Calculated properties

Task: estimate the r2SCAN+rVV10 result for the reaction [C6H13F3NSi]* + Hf(NMe2)4 → NMe2* + [C6H13F3NSi]Hf(NMe2)3* (Hf(NMe2)4 = tetrakis(dimethylamido)hafnium) at a full inhibitor layer of (dimethylamino)dimethyl(3,3,3-trifluoropropyl)silane (bound by SiMe2(C2H4CF3)(NMe2) → SiC6H13NF3* + CH3*; 1.3 per nm²) on bare W(110) (1.48 nm² cell) (remark: an unconfirmed saddle; the reference layer relaxed to a lower form).
Answer: shorter of the two reacting Hf-N distances at the TS 2.37 Å, longer of the two Hf-N distances involved in the reaction at the transition state 2.74 Å and reacting N–W bond distance at the saddle point 2.32 Å

Task: estimate the transition-state theory on r2SCAN+rVV10 result for MoCl5 adsorbed on bare CoSi2(111), ending in a Si-Co-Si trilayer (1.10 nm² cell) (remark: not checked against measurements; a lower, reacted state exists).
Answer: Arrhenius E_a for molecular desorption at 250 °C 3.26 eV, log10 of the prefactor of molecular desorption in s⁻¹ at 250 °C 18.4, log10 of the molecular desorption rate constant in s⁻¹ at 150 °C -20.5, log10 of the molecular desorption rate constant in s⁻¹ at 250 °C -13.0, log10 of the molecular desorption rate constant in s⁻¹ at 350 °C -8.0 and log10 of the molecular desorption rate constant in s⁻¹ at 450 °C -4.4

Q: What does rev-vdW-DF2//r2SCAN+rVV10 give for the reaction CH3O3S* → CH3O2S* + O* at a full inhibitor layer of methanesulfonic acid (bound by MeSO3H → CH3SO3* + ½ H2; 5.6 per nm²) on bare TiN(100) slab (1.78 nm² surface unit cell) (remark: r2SCAN+rVV10 missed its lab check on layers' densities and losses; the products may lie far above their lowest places)?
A: The reaction energy excluding product desorption is 1.55 eV.

Q: What does transition-state theory on ωB97M-V//r2SCAN+rVV10 give for H2 adsorbed on hydroxylated monoclinic ZrO2(-111), with 4.5 bridging OH per nm², carrying the product of Mo(C6H6)2 → Mo(C6H6)* + C6H6 (1.33 nm² cell) (remark: not checked against measurements; the precursor's own reaction is doubtful)?
A: The Arrhenius E_a for molecular desorption at 250 °C is 0.04 eV, the log10 of the molecular desorption rate constant in s⁻¹ at 150 °C is 12.7, the log10 of the molecular desorption rate constant in s⁻¹ at 250 °C is 12.8, the log10 of the molecular desorption rate constant in s⁻¹ at 350 °C is 12.8 and the log10 of the molecular desorption rate constant in s⁻¹ at 450 °C is 12.8.

Task: estimate the optB88-vdW//r2SCAN+rVV10 result for the reaction Hf(NMe2)4 → HfC8H24N4(H2)* (in which the surface's O-H bond parts, with what it took from the surface in brackets; Hf(NMe2)4 = tetrakis(dimethylamido)hafnium) at a full inhibitor layer of butylphosphonic acid (bound by BuPO3H2 + OH* → PC4H10O3* + H2O; 1.4 per nm²), less one molecule per cell, on amorphous WO3 surface bearing 4.1 OH groups per square nanometer, a model of the native oxide on W metal (1.46 nm² surface unit cell) (remark: not checked against measurements; one patch of a glass that a learned potential made).
Answer: reaction energy to the adsorbed products, relative to the separated reactants -4.32 eV

Q: What does transition-state theory on HSE06-D3(BJ)//r2SCAN+rVV10 give for the reaction O-H* + HfI4 → O-HfI3* + HI at a full inhibitor layer of (dimethylamino)trimethylsilane (bound by SiMe3(NMe2) + H* → SiC3H9* + C2H7N; 2.5 per nm²) on amorphous HfO2 with 6.7 OH per 100 Å² of surface (10 Pa gas pressure, 1.19 nm² cell) (remark: not checked against measurements; one patch of a glass that a learned potential made; with estimated vibrations)?
A: The log10 of the site-normalised net rate (s⁻¹) at 250 °C, parallel reactions not considered is -0.7 and the log10 of the site-normalised net rate (s⁻¹) at 350 °C, parallel reactions not considered is -0.1.

Q: What does transition-state theory on r2SCAN+rVV10 give for the reaction Ru(tmm)(CO)3 → Ru(tmm)(CO)2* + CO (Ru(tmm)(CO)3 = tricarbonyl(trimethylenemethane)ruthenium) at a full inhibitor layer of aniline (bound by aniline + OH* → C6H6N* + H2O; 4.3 per nm²), less one molecule per cell, on amorphous InGaZnO4 with 6.9 OH per 100 Å² of surface (10 Pa gas pressure, 1.16 nm² cell) (remark: not checked against measurements; a higher saddle may lie on the way; one patch of a glass that a learned potential made; the slab has a lower form; with estimated vibrations)?
A: The log10 of the site-normalised net rate (s⁻¹) at 150 °C, parallel reactions not considered is -29.6, the log10 of the site-normalised net rate (s⁻¹) at 250 °C, parallel reactions not considered is -24.1 and the log10 of the site-normalised net rate (s⁻¹) at 350 °C, parallel reactions not considered is -20.3.

Task: estimate the r2SCAN+rVV10 result for the reaction N-H* + NiCp2 → N-Ni(C5H5)* + CpH (NiCp2 = bis(cyclopentadienyl)nickel) on amorphous Si3N4, surface groups: 4.3 NH2/nm² + 4.3 NH/nm² (1.16 nm² surface unit cell) (remark: this method missed its lab check on barriers; a lower path may exist; a spin crossing wasn't calculated; its edge-sharing tetrahedra may be unusually reactive; one patch of a glass that a learned potential made; the slab has a lower form).
Answer: transition-state energy relative to the adsorbed state 1.47 eV and transition-state energy relative to the separated reactants 0.75 eV

Q: What does r2SCAN+rVV10 give for the reaction HfCl4 → HfCl4* (between the inhibitors) at a full inhibitor layer of (dimethylamino)trimethylsilane (bound by SiMe3(NMe2) → SiC5H14N* + ½ H2; 2.2 per nm²) on clean Ru(10-10) (0.92 nm² surface unit cell) (remark: not checked against measurements; r2SCAN+rVV10's magnetism here may be an artefact)?
A: The reaction energy to the adsorbed products, relative to the separated reactants is -2.41 eV.

Task: estimate the transition-state theory on rev-vdW-DF2//r2SCAN+rVV10 result for MoCl5 adsorbed on amorphous Si2N2O with 1.7 NH2, 3.4 OH and 3.4 NH per nm² (1.18 nm² cell) (remark: not checked against measurements; includes a surface proton's move; one patch of a glass that a learned potential made; the slab has a lower form).
Answer: Arrhenius E_a for molecular desorption at 250 °C 1.17 eV, log10 of the molecular desorption rate constant in s⁻¹ at 150 °C 4.7, log10 of the molecular desorption rate constant in s⁻¹ at 250 °C 7.4, log10 of the molecular desorption rate constant in s⁻¹ at 350 °C 9.2 and log10 of the molecular desorption rate constant in s⁻¹ at 450 °C 10.5

Q: What does optB88-vdW//r2SCAN+rVV10 give for the reaction Si-H* + Mo(PhEt)2 → Si-Mo(PhEt)(PhEt·H)* (Mo(PhEt)2 = bis(ethylbenzene)molybdenum) on 4H-SiC(0001) slab with every top-layer silicon atom terminated by one hydrogen atom (0.98 nm² surface unit cell) (remark: r2SCAN+rVV10 missed its lab check on barriers; a higher saddle may lie on the way; a lower path may exist; a structure isn't fully relaxed; crowded by its periodic images; on the hexagonally stacked one of this polytype's two terraces; other bonds change too)?
A: The transition-state energy relative to the separated reactants is 2.06 eV.

Q: What does transition-state theory on optB88-vdW//r2SCAN+rVV10 give for the reaction Ru(EtCp)(dmpd) → RuC14H20* (in which its Ru-C bond parts; Ru(EtCp)(dmpd) = (2,4-dimethylpentadienyl)(ethylcyclopentadienyl)ruthenium) on amorphous MoO3 surface bearing 4.1 OH groups per square nanometer, a model of the native oxide on Mo metal (10 Pa gas pressure, 1.46 nm² cell) (remark: r2SCAN+rVV10 missed its lab check on sticking probabilities; a spin crossing wasn't calculated; an approximate top, which may be no true saddle; an electron probably moves on adsorption; its electronic state is in doubt; one patch of a glass that a learned potential made; the adsorbed molecule is an ion; the path was followed in a higher electronic state; with estimated vibrations)?
A: The Arrhenius activation energy for reaction from the adsorbed state (250 °C) is 0.72 eV, the log10 of the forward rate constant from the adsorbed state (s⁻¹) at 250 °C is 5.3 and the log10 of the site-normalized forward reaction rate in s⁻¹ at 250 °C, treating the reaction as irreversible is 4.1.

Q: What does r2SCAN+rVV10 give for H2 adsorbed on Si(100)-(2×1), with one H on each dimer atom, carrying the product of Ru(dmbd)(CO)3 → Ru(dmbd)(CO)2* + CO (1.18 nm² cell)?
A: The Δμ_z of the cell on adsorption, with z along the outward normal and positive meaning positive end outward is 0.00 e Å, the zero-point energy correction to the adsorption energy is 0.05 eV and the adsorption entropy ΔS_ads at 250 °C and 1 bar, harmonic approximation is -69 J/(mol K).

Q: What does rev-vdW-DF2//r2SCAN+rVV10 give for the reaction MoO2Cl2 → MoO2Cl2* (between the inhibitors) at a full inhibitor layer of pyridine (bound by pyridine → C5H4N* + ½ H2; 4.6 per nm²) on bare Mo(110) (1.54 nm² cell) (remark: not checked against measurements; the inhibitors move aside, over an unknown barrier; the top may be a constrained point on the way into the layer; the top may be too high)?
A: The transition-state energy relative to the separated reactants is -0.39 eV.

Q: What does transition-state theory on r2SCAN+rVV10 give for the reaction O-H* + TiBr4 → O-TiBr3* + HBr at a full inhibitor layer of (dimethylamino)trimethylsilane (bound by SiMe3(NMe2) + H* → SiC3H9* + C2H7N; 2.8 per nm²), less one molecule per cell, on amorphous SiO2 with 4.1 OH per 100 Å² of surface (10 Pa gas pressure, 1.45 nm² cell) (remark: not checked against measurements; one patch of a glass that a learned potential made; the slab has a lower form; with estimated vibrations)?
A: The Arrhenius activation energy for reaction from the adsorbed state (400 °C) is 0.67 eV, the log10 of the first-order pre-exponential factor for reaction of the adsorbed species in s⁻¹ at 400 °C is 12.8, the log10 of the forward rate constant from the adsorbed state (s⁻¹) at 400 °C is 7.8, the log10 k_r (reverse reaction, k_r in s⁻¹) at 400 °C is 9.2, the E_a,des of the gaseous product at 400 °C (Arrhenius) is 0.25 eV and the base-10 logarithm of the Arrhenius A factor for release of the gaseous product from the surface, in s⁻¹, at 400 °C is 14.9.

Q: What does r2SCAN+rVV10 give for the reaction MoO2Cl2 → MoO2Cl* + Cl* at a full inhibitor layer of (dimethylamino)trimethylsilane (bound by SiMe3(NMe2) → SiC5H14N* + ½ H2; 2.0 per nm²) on bare tetragonal W2N(001), of the β-Mo2N type (1.46 nm² cell) (remark: not checked against measurements; from a constrained structure, not a true saddle; its electronic state is in doubt; the slab has a lower form)?
A: The transition-state energy relative to the separated reactants is -5.04 eV, the transition-state energy relative to the adsorbed state is 1.24 eV and the ΔE_TS, inhibited minus uninhibited surface, each at its best site is 1.45 eV.

Task: estimate the r2SCAN+rVV10 result for HfCl4 adsorbed on a full inhibitor layer of (dimethylamino)trimethylsilane (bound by SiMe3(NMe2) → SiC5H14N* + ½ H2; 1.9 per nm²), less one molecule per cell, on clean Ir(111) (1.59 nm² surface unit cell) (remark: not checked against measurements).
Answer: E_ads of the molecule (negative = bound) -2.57 eV

Task: estimate the transition-state theory on optB88-vdW//r2SCAN+rVV10 result for the reaction HfCl4 → HfCl3* + Cl* at a full inhibitor layer of trimethoxy(propyl)silane (bound by Si(nPr)(OMe)3 → SiC6H15O3* + ½ H2; 1.4 per nm²), less one molecule per cell, on bare Co(0001) (1.47 nm² cell, gas at 10 Pa) (remark: not checked against measurements; from a constrained structure, not a true saddle; the product can fall back, so it assumes a further step that takes 1 s; with estimated vibrations).
Answer: log10 of the site-normalised net rate (s⁻¹) at 150 °C, parallel reactions not considered -0.9, log10 of the site-normalised net rate (s⁻¹) at 250 °C, parallel reactions not considered -0.5 and log10 of the site-normalised net rate (s⁻¹) at 350 °C, parallel reactions not considered -0.2

Q: What does optB88-vdW//r2SCAN+rVV10 give for (dimethylamino)trimethylsilane adsorbed on θ-phase TaN(0001) capped by one monolayer of NH in the next N positions (0.89 nm² surface unit cell) (remark: not checked against measurements; a structure isn't fully relaxed; its electronic state is in doubt)?
A: The E_ads of the molecule (negative = bound) is -0.77 eV.

Task: estimate the transition-state theory on rev-vdW-DF2//r2SCAN+rVV10 result for the reaction Ru(tmm)(CO)3 → Ru(tmm)(CO)2* + CO* (Ru(tmm)(CO)3 = tricarbonyl(trimethylenemethane)ruthenium) at a full inhibitor layer of isopropanol (bound by iPrOH → C3H7O* + ½ H2; 3.4 per nm²), less one molecule per cell, on clean Cu(111) (10 Pa gas pressure, 1.48 nm² cell) (remark: not checked against measurements; from a constrained structure, not a true saddle; the inhibitors move aside, over an unknown barrier; the top may be a constrained point on the way into the layer; with estimated vibrations).
Answer: Arrhenius activation energy for reaction from the adsorbed state (250 °C) 0.38 eV, log10 of the forward rate constant from the adsorbed state (s⁻¹) at 250 °C 8.9, log10 k_r (reverse reaction, k_r in s⁻¹) at 250 °C 3.9 and log10 of the site-normalized forward reaction rate in s⁻¹ at 250 °C, treating the reaction as irreversible -6.6

Q: What does transition-state theory on rev-vdW-DF2//r2SCAN+rVV10 give for the reaction MoOCl3* + H2 → MoHCl3(OH)* on model native oxide of copper, Cu2O(100) with 5.6 bridging OH per nm², holding the surface product of O-H* + MoOCl4 → O-MoOCl3* + HCl (10 Pa gas pressure, 1.43 nm² cell) (remark: not checked against measurements; the precursor's own reaction is doubtful; with estimated vibrations)?
A: The log10 of the forward rate constant from the adsorbed state (s⁻¹) at 250 °C is -4.9.

Q: What does transition-state theory on r2SCAN+rVV10 give for the reaction Hf(MeCp)2Me(OMe) → Hf(MeCp)2(OMe)* + Me* (Hf(MeCp)2Me(OMe) = methoxo(methyl)bis(methylcyclopentadienyl)hafnium) on bare NiAl(110) slab (10 Pa gas pressure, 0.92 nm² cell) (remark: this method missed its lab check on sticking probabilities; with estimated vibrations)?
A: The log10 of the first-order pre-exponential factor for reaction of the adsorbed species in s⁻¹ at 250 °C is 12.8 and the log10 of the forward rate constant from the adsorbed state (s⁻¹) at 250 °C is 1.5.

Q: What does rev-vdW-DF2//r2SCAN+rVV10 give for the reaction C2H5O* + H2 → EtOH + H* at a full inhibitor layer of ethanol (bound by EtOH + OH* → C2H5O* + H2O; 4.7 per nm²) on amorphous Ta2O5 with 4.7 OH per nm² (1.27 nm² cell) (remark: r2SCAN+rVV10 missed its lab check on layers' densities and losses; one patch of a glass that a learned potential made; the slab has a lower form)?
A: The reaction energy to the adsorbed products, relative to the separated reactants is 1.13 eV, the overall energy change of reaction from isolated reactants to isolated products is 1.79 eV and the energy required to desorb the gaseous product is 0.66 eV.

Task: estimate the transition-state theory on r2SCAN+rVV10 result for the reaction O-H* + MoO2Cl2 → O-MoO2Cl* + HCl at a full inhibitor layer of (dimethylamino)trimethylsilane (bound by SiMe3(NMe2) + H* → SiC3H9* + C2H7N; 2.3 per nm²) on hydroxylated rutile-type SnO2(110) with 4.7 μ1-OH and 4.7 μ2-OH per nm² (10 Pa gas pressure, 1.29 nm² cell) (remark: not checked against measurements; from a constrained structure, not a true saddle; sensitive to the slab's thickness; the products lie above the transition state; with estimated vibrations).
Answer: Arrhenius activation energy for reaction from the adsorbed state (400 °C) 0.54 eV, log10 of the first-order pre-exponential factor for reaction of the adsorbed species in s⁻¹ at 400 °C 12.5, log10 of the forward rate constant from the adsorbed state (s⁻¹) at 400 °C 8.5 and lg of the reactive collision probability at the surface at 400 °C -8.6